First-principles data

SrMg2Sb2O8 in P-3
functional: PBEsol+D3(BJ)
hole mass (harmonic mean over directions): 6.143 m_e

C6H8Br2N2Ni in #13, using the C6H8Cl2N2Ni cell parameters
functional: SOGGA
calculated band gap: 0.6 eV

YLuAg4O8 in #82
functional: DFT (PBEsol)
volume: 12 Å³ per atom

AlBN2 in #160
functional: r2SCAN meta-GGA
lowest optical phonon at the zone centre (negative if imaginary): 317.3 cm⁻¹

BaSrF2 in R-3m
functional: DFT-LDA
remark: without LO-TO splitting
highest zone-center phonon frequency: 318 cm⁻¹

LaCoGa6 in #123
functional: vdW-DF-cx
density of states within about 0.2 eV of the Fermi level: 0.415 states/eV per atom

TiNbSn2S8 in #10
functional: r2SCAN+D3(BJ)
density of states within about 0.4 eV of the Fermi level: 0.295 states/eV per atom

Ba2ZnGa in #44
functional: r2SCAN meta-GGA
remark: doubtful
density of states within about 0.2 eV of the Fermi level: 0.688 states/eV per atom

AlB2-type NbB2 in P6/mmm, +3% shear strain between [11-20] and [0001]
functional: r2SCAN meta-GGA
reflectance at 589 nm: 69.92 %
refractive index at 589 nm: 2.141
extinction coefficient at 589 nm: 4.313
refractive index at 193 nm: 2.415
extinction coefficient at 193 nm: 1.985

Sr6ZnGa in #65
functional: SevenNet-l3i5 (machine-learned potential)
lowest optical phonon at the zone centre (negative if imaginary): 37.07 cm⁻¹

Sr5Co14C10 in #69
functional: DFT (PBE)
lattice constant a: 5.063 Å
lattice constant b: 9.110 Å
lattice constant c: 27.64 Å

C28H26N4S4 in #2, under 3 GPa pressure
functional: r2SCAN+D3(BJ)
lowest optical phonon at the zone centre (negative if imaginary): 47.18 cm⁻¹

Y3AgCd2 in #164
functional: r2SCAN meta-GGA
formation energy: -0.4 eV per atom

BaSrPbF6 in #44, -2% [100] uniaxial strain
functional: HSE06 hybrid DFT
volume: 18 Å³ per atom

FeSi4O4 in Cmmm
functional: r2SCAN+rVV10
volume: 12 Å³ per atom

TiCoNi2 in #123
functional: SevenNet-0 (machine-learned potential)
shear modulus (Hill average): 56.25 GPa
Young's modulus (Hill average): 153.2 GPa
elastic constant C11: 232.1 GPa
elastic constant C12: 168.7 GPa
elastic constant C13: 154.5 GPa
elastic constant C33: 240.2 GPa